Simulation summary

compound & space group & case & method & energy of formation [eV] \\
\hline
orthorhombic Cd$_{3}$Se$_{2}$Te$_{2}$Zn & Amm2, orthorhombic & neutral tellurium-on-zinc antisite defect, 32-atom supercell, referenced to the pure elements & PET-OMat-S+D3(BJ) (machine-learned potential) & 2.2 \\
Mg6Ga5Al & Immm & neutral Mg vacancy (next to 2 Al, 6 Ga and 4 Mg), 36-atom cell, from the pure elements & MACE-MPA-0 (machine-learned potential) & 0.7 \\
orthorhombic Ga$_{3}$GeSc$_{4}$ & Pmm2, orthorhombic & neutral scandium vacancy defect (next to 6 Ga and 1 Ge), 32-atom supercell, referenced to the pure elements & r2SCAN+rVV10 & 3.4 \\
tetragonal AgAu$_{2}$ & I4$_{1}$/amd, tetragonal & neutral gold self-interstitial, 24-atom simulation cell, Au-rich chemical potentials & PET-MAD-S 1.6 (machine-learned potential) & 3.9 \\
rhombohedral Ga$_{2}$MgTe$_{4}$ & R-3m, rhombohedral & neutral magnesium-on-tellurium antisite defect (4-fold site), 28-atom supercell, referenced to the pure elements & PET-OMat-S+D3(BJ) (machine-learned potential) & 1.9 \\
rhombohedral I$_{6}$In$_{2}$KY & R3, rhombohedral & neutral indium vacancy defect (site 2 of 2), 30-atom supercell, referenced to the pure elements & HSE06 & 1.1 \\
cubic MgNZr$_{3}$ & Pm-3m, cubic & neutral nitrogen vacancy defect, 35-atom supercell, referenced to the pure elements & BEEF-vdW & 4.1 \\
tetragonal Al$_{3}$Hf$_{12}$Ti & P4/mmm, tetragonal & neutral argon interstitial defect, 32-atom supercell, referenced to the pure elements & r²SCAN & 6.6 \\